DD-RSH-CAM with spin-orbit coupling gives ZnB12O14(OH)10 (P21/c) (on the r2SCAN+rVV10 structure) a computed smallest direct gap of 11.12 eV.
r²SCAN+D3, Reuss's bound, as under hydrostatic pressure gives rhombohedral Sb (R-3m, no. 166) a bulk modulus of 36 GPa. In experiments on Sb (R-3m), the bulk modulus is 38.3 GPa (measurement temperature between 1 and 300 K).
PBE+D3 gives paramelaconite (Cu4O3) a heat of formation of -0.42 eV/atom.
BLYP predicts that delta-Y2S3 has a heat of formation of -2.21 eV/atom. As measured, it has a formation enthalpy of -1180 kJ/mol (298 K).